DFT results

At the r2SCAN meta-GGA level, the (101) face of La₂Ti₃O₉ (Cm) shows a surface energy γ of 1.15 J/m². According to r2SCAN+rVV10, Ga₃Al₂O₆(AsO₄) (R3̄) has an electron density-of-states effective mass of 0.40 m0, a density of states effective mass of holes m_dh of 7.35 m0, a smallest splitting between the lowest and next conduction bands near the conduction band minimum of 0.83 eV, a minimum directional electron effective mass of 0.36 m0, a m*_e along the heaviest axis of 0.56 m0 and a splitting between the spin-up and spin-down conduction band minima of 0.00 eV. At the r2SCAN+rVV10 level, CdIn₄Sb₄S (R3m) shows a rigidity modulus of 21 GPa and an elastic modulus of 55 GPa. According to r2SCAN meta-GGA, InGa₃N₄ (Pmc2₁) has a magnetic moment per atom of 0.00 μB/atom. At the r2SCAN meta-GGA level, AcVO₄ (I4₁/amd) shows a calculated E_g of 3.52 eV. According to G0W0 from r2SCAN (with r2SCAN's spin-orbit coupling added), Sr₃MgCdSb₂Te₂ (R3m) has a calculated lowest direct G₀W₀ quasiparticle gap including SOC of 1.57 eV and a calculated G0W0+SOC direct–fundamental gap difference of 0.00 eV. At the r2SCAN+rVV10 level, AgNO₃ (silver nitrate) (P4₃32) shows an E_f of -0.23 eV atom⁻¹. Measurements on AgNO3 (Pbca) find a formation enthalpy of -124.4 kJ/mol (298 K). At the r2SCAN+rVV10 level, the (001) surface of TiSeS (Pnma) shows a WF of 5.70 eV. At the r2SCAN meta-GGA level, Rb3Tl4I7 (R3) shows a calculated density of 4.99 g/cm³, a formation energy with respect to competing phases of 4 meV/atom and an atomisation energy per atom of 2.55 eV atom⁻¹. According to r2SCAN+rVV10, NaInI₃ (R3̄) has a rigidity modulus of 7 GPa and an elastic modulus of 17 GPa. According to r2SCAN meta-GGA, SnV₄O₁₂ (C2) has an atomic volume of 14.8 Å³/atom. According to r2SCAN meta-GGA, a hydrogen interstitial defect (Hᵢ) in TaN (tantalum nitride) (P6̄m2) has an interstitial hydrogen binding energy of -1.13 eV, a V(host + one H atom) − V(host) of 2.0 Å³ and a change in total cell magnetisation on addition of one hydrogen atom of 0.00 Bohr magnetons. According to r2SCAN meta-GGA, TlPb₂BiTe₄ (P4/mmm) has an E_f of -0.35 eV atom⁻¹. At the r2SCAN meta-GGA level, the (101̄1) face of WSi₂P₂ (P6₃/mmc) shows a surface energy γ of 1.23 J/m². According to r2SCAN meta-GGA, the (211) face of RhPb₂ (I4/mcm) has a surface energy γ of 0.59 J/m². At the GW (G0W0 from r2SCAN) level, wurtzite silicon carbide shows a calculated E_g of 3.51 eV. When it is measured, the band gap is 3.2 eV (2H). At the r2SCAN meta-GGA level, Li₆MgCd₃Sb₂O₁₂ (P2) shows a magnetic moment per atom of 0.00 μB/atom. At the r2SCAN meta-GGA level, a neutral oxygen vacancy (V_O) in double perovskite La₂MgGeO₆ (oxygen chemical potential at its upper limit) shows a ΔE_f of 5.64 eV. At the r2SCAN+rVV10 level, the (211) face of Ti₃N₄ (titanium(IV) nitride) (Pm3̄m) shows a surface energy γ of 1.33 J/m². According to r2SCAN+rVV10, KNbN2 (C2/c) has a calculated density of 3.40 g/cm³, a formation energy with respect to competing phases of 101 meV/atom and an atomisation energy per atom of 5.25 eV atom⁻¹. At the r2SCAN+rVV10 level, VTe₃ (Cmcm) shows an E_f of -0.25 eV atom⁻¹. According to r2SCAN+rVV10, the (0001) surface of CsTh2As2P (P63mc) (another cut) (remark: may be polar) has a surface energy γ of 1.00 J/m². At the r2SCAN meta-GGA level, InSiSe₃ (P3̄1m) shows a high-frequency dielectric constant ε_∞ (r2SCAN) of 7.68. At the r2SCAN meta-GGA level, the (110) face of NaSiSe₂ (P2/c) shows a surface energy γ of 0.31 J/m².